single W adatom on the Cu(111) surface whose outermost layer is one-quarter Pb by r2SCAN+rVV10 (remark: the adatom is metastable, as it's lower once it enters or rearranges the surface; functionals disagree on its spin; the added element's arrangement is assumed) => distance to the closest Cu atom at the energetically most favorable site 2.46 Å, adatom z coordinate at its ground-state site, with the clean surface's topmost atom at z = 0 0.86 Å, Bader charge at the lowest-energy site 0.24 e, unsigned Hirshfeld spin moment of the adatom in its ground-state adsorption site 1.83 μB